{"formula": "amorphous In-Ga-Zn oxide (In:Ga:Zn = 1:1:4)", "case": "O atom (bonded to 2 Ga and 1 Zn at 1.86 to 2.06 Å), defect-free, quenched sample 1", "xc": "r2SCAN", "remark": "such values missed their lab check; a learned potential made the glass", "¹⁷O NMR quadrupolar coupling parameter C_Q [MHz]": 4.35, "EFG asymmetry parameter η": 0.49}
{"formula": "low-density amorphous InGaZnO4 (5.53 g/cm³)", "case": "O atom (bonded to 3 In; 3.49 Å from the defect) at an O vacancy (charge 0; the missing O was bonded to 2 In and 2 Ga; nearest metals Ga at 1.7 Å, In at 1.8 Å, In at 2.4 Å, Ga at 2.5 Å and In at 3.3 Å)", "xc": "r2SCAN", "remark": "such values missed their lab check; a learned potential made the glass; the sign means little, as η is near 1", "¹⁷O NMR quadrupolar coupling parameter C_Q [MHz]": 4.86, "EFG asymmetry parameter η": 0.92}
{"formula": "glassy In2O3", "case": "O atom (bonded to 3 In at 2.08 to 2.10 Å), non-defective cell, melt-quench realization 1", "xc": "r2SCAN with semicore states", "remark": "such values missed their lab check; a learned potential made the glass", "¹⁷O NMR quadrupolar coupling parameter C_Q [MHz]": -2.29}
{"formula": "glassy Ga2O3", "case": "O atom (bonded to 2 Ga; 2.69 Å from the defect) at interstitial H (charge -1; as a hydroxyl; nearest metals Ga at 2.4 Å, Ga at 2.5 Å, Ga at 2.5 Å, Ga at 2.6 Å and Ga at 2.9 Å)", "xc": "HSE06 on r2SCAN geometries", "remark": "such values missed their lab check; a learned potential made the glass; metals trap two of the electrons, and in HSE06 such forms are almost never as stable as charge +1", "¹⁷O NMR quadrupolar coupling parameter C_Q [MHz]": 5.34}